TiFeTe4 (P2/m) by hybrid DFT (HSE06) (remark: not the ground state) → magnetic moment per atom 0.39 Bohr magnetons per atom
monoclinic MgZnO2 (Cm), -1.5% [100] uniaxial strain by DFT-PBE → directionally averaged hole effective mass (harmonic mean) 0.862 m0, E(ε) − E(0) 1.141 meV/atom, uniaxial normal stress (compression negative) -1.758 GPa